DFT results

[r²SCAN] MnFe2Co4Pt2 (P3m1), +1% biaxial strain parallel to (0001): total magnetic moment per atom = 1.9 Bohr magnetons per atom
[HISS+SOC] IrCuNi2Al4 (R-3m): V/N = 12 Å³ per atom
[r²SCAN] LaCuV2O7Cl (P4/mmm), using the LaCuTa2O7Cl cell parameters: mean density of states in a window of roughly ±0.4 eV centred on E_F = 0.304 states/eV per atom, spin polarization around the Fermi energy = -36.54 %, largest local magnetic moment (spin contribution) = 0.574 μB
[GGA-PBEsol] NaRhS2 (P-3m1): elastic stiffness c13 = 41.43 GPa, elastic stiffness c33 = 96.57 GPa, elastic stiffness c44 = 28.19 GPa, ν (Hill average) = 0.283, longitudinal wave velocity of the polycrystalline aggregate = 5.232 km s⁻¹, aggregate shear-wave velocity V_S = 2.876 km s⁻¹